Crystal, System, Functional, Remark, Thermochemical onset at 0 K [eV]
gas-phase electron-impact dissociative ionization SiH3I + e⁻ → H⁺ + SiH2I + 2e⁻, -, r²SCAN-D4//ωB97X-D3(BJ), not checked against measurements, 17.21
"dissociative ionization channel e⁻ + Co(SiCl3)(CO) → Co(SiCl3)⁺ + CO + 2e⁻ (gas phase, rearranged cation)", -, PBE0-D3(BJ)//ωB97X-D3(BJ), not checked against measurements; a ground state's spin is unsure, 9.37
gas-phase dissociative ionization e⁻ + AsCl2(OtBu) → AsCl2⁺ + OtBu + 2 e⁻, -, r²SCAN-D4//ωB97X-D3(BJ), not checked against measurements, 11.60
gas-phase dissociative ionization e⁻ + SnMe2(SiH3) → SnMe2 + SiH3⁺ + 2 e⁻, -, ωB97M-V//ωB97X-D3(BJ), not checked against measurements, 9.62
dissociative attachment process e + SnOCl → O⁻ + SnCl in the gas phase, -, B2GP-PLYP-D3(BJ)//ωB97X-D3(BJ), not checked against measurements, 1.92
the gas-phase ion-pair formation e⁻ + c-C4H2F4 → C4H2F3⁺ (SMILES F[C]1C=CC1(F)F) + F⁻ + e⁻, "parent molecule: 3,3,4,4-tetrafluorocyclobutene", PBE0-D3(BJ)//ωB97X-D3(BJ), not checked against measurements, 9.45
gas-phase DEA channel La(OH) + e⁻ → La⁻ + OH, -, CCSD(T)//ωB97X-D3(BJ), not checked against measurements; an atom's spin-orbit lowering may be too small, 5.04
gas-phase dissociative electron attachment e⁻ + GaMe(OMe) → GaMe + OCH3⁻, -, PBE0-D3(BJ)//ωB97X-D3(BJ), not checked against measurements, 0.86
gas-phase dissociative electron attachment e⁻ + iPr-fmd → (CH3)2CHNCH + NiPr⁻, "parent molecule: the neutral radical of the N,N'-diisopropylformamidinato ligand", PBE0-D3(BJ)//ωB97X-D3(BJ), not checked against measurements, 3.44
the gas-phase dissociative ionization e⁻ + PH2(NMe2) → PH(NMe2)⁺ + H + 2 e⁻, -, PBE0-D3(BJ)//ωB97X-D3(BJ), not checked against measurements, 9.79
gas-phase dissociative ionization e⁻ + EtCp → C7H8 (SMILES CCC1=CC=C[C]1) + H⁺ + 2 e⁻, parent molecule: ethylcyclopentadienyl radical, PBE0-D3(BJ)//ωB97X-D3(BJ), not checked against measurements, 18.39
dissociative attachment process e + BFBr2 → Br + BFBr⁻ in the gas phase, -, ωB97M-V//ωB97X-D3(BJ), not checked against measurements, 2.57